DFT results

Ba2Ta5O9 in P4/mmm
functional: r²SCAN
modulus of rigidity: 127 GPa
modulus of elasticity: 316 GPa

BaSrY4O8 in Pmc21
functional: r²SCAN
modulus of rigidity: 66 GPa
modulus of elasticity: 167 GPa

Ca3ZnTe4 in P-43m
functional: r²SCAN+rVV10
modulus of rigidity: 5 GPa
modulus of elasticity: 15 GPa

BiSbSeBr in R-3m
functional: r²SCAN+rVV10
modulus of rigidity: 13 GPa
modulus of elasticity: 33 GPa